Simulation summary

TASK gives hafnium nitride bromide (space group Pmmn) a calculated excess of the least direct gap over the band gap in TASK of 0.00 eV. DFT (r2SCAN) gives strontium aluminum niobate (space group Fm-3m) a formation energy of -3.3 eV/atom.